Calculations on Cd3S2Te (space group P3m1) with r²SCAN (remark: doubtful) yield a lattice thermal conductivity along the c axis at 300 K of 4.218 W/(m K).
Calculations on Ba2Ca2Sb2O (space group I4/mmm) with GGA-PBEsol (remark: doubtful) yield a lattice thermal conductivity along the c axis at 300 K of 1.340 W/(m K).
With GGA-PBEsol, we obtain for Ga2 Si1 Te1 (space group No. 122) (remark: doubtful: two programs disagree under PBEsol) a lattice thermal conductivity along the c axis at 300 K of 8.729 W/(m K) and a mean lattice thermal conductivity at 300 K with a single isotope of each element of 9.823 W/(m K).
With r²SCAN, we obtain for ordered In₀.₄Ga₀.₆P₀.₄Sb₀.₆ (space group No. 160) (remark: doubtful) a lattice thermal conductivity along the c axis at 300 K of 6.822 W/(m K).
Calculations on Mg1 O7 Zn6 (space group No. 160) with r²SCAN (remark: doubtful) yield a lattice thermal conductivity along the c axis at 300 K of 26.86 W/(m K).
With r²SCAN, we obtain for MgCd2ZnO4 (space group P3m1) (remark: doubtful) a lattice thermal conductivity along the c axis at 300 K of 4.432 W/(m K).
With r²SCAN, we obtain for As2 Bi3 Ga2 In3 (space group No. 160) (remark: doubtful; metallic, and in good metals electrons carry most of the heat; the lattice part leaves out scattering by electrons, so may be too high) a lattice thermal conductivity along the c axis at 300 K of 3.153 W/(m K).
With GGA-PBEsol, we obtain for As1 Bi3 Ga1 In3 (space group No. 160) (remark: doubtful; metallic, and in good metals electrons carry most of the heat; the lattice part leaves out scattering by electrons, so may be too high) a lattice thermal conductivity along the c axis at 300 K of 1.617 W/(m K).
Calculations on ordered GaP₀.₄Sb₀.₆ (space group No. 160) with r²SCAN (remark: doubtful) yield a lattice thermal conductivity along the c axis at 300 K of 13.68 W/(m K).
With r²SCAN, we obtain for Si7 Sn5 (space group No. 156) (remark: doubtful) a lattice thermal conductivity along the c axis at 300 K of 6.984 W/(m K) and a mean lattice thermal conductivity at 300 K with a single isotope of each element of 18.90 W/(m K).
Calculations on ordered Mg₀.₅Hg₀.₅SnAs₂ (space group No. 82) with GGA-PBEsol (remark: doubtful) yield a lattice thermal conductivity along the c axis at 300 K of 2.048 W/(m K).
Calculations on O6 Pb1 Sn1 Ti2 (space group No. 107) with r²SCAN yield a lattice thermal conductivity along the c axis at 300 K of 2.261 W/(m K).